According to DFT-r2SCAN, NbFeCoZn [F4̄3m] has a maximum integrated spin magnetization within an atomic sphere of 2.20 Bohr magnetons.
According to DFT-r2SCAN, Ag₅GaAl₆ [C2/m] has a minimum silver–aluminum bond distance d_min of 2.76 angstrom and a minimum gallium–aluminum bond distance d_min of 2.78 angstrom.